Y2NiSe (space group Cmcm)
functional: r²SCAN
states at the Fermi level: 0.76 per eV per atom

YInSn (space group Cmcm)
functional: r²SCAN
states at the Fermi level: 0.53 per eV per atom

Ca7Au3 (space group Pbca)
functional: r²SCAN
states at the Fermi level: 0.64 per eV per atom

Ca2LaZn2In2 (space group R-3m)
functional: r²SCAN
states at the Fermi level: 0.37 per eV per atom